Simulation summary

When SnSe (Pnma) is measured, the formation enthalpy is -21.5 kcal/mol, or -0.466 eV/atom (298 K). We ran RPBE on tin monoselenide in F-43m (remark: doubtful: it includes the strain energy of another functional's geometry) and found that its formation energy is -0.19 eV per atom.
We ran PBE on Ba2FeMnO6 in P4/mmm (remark: doubtful: it includes the strain energy of another functional's geometry) and found that its formation energy is -2.12 eV per atom.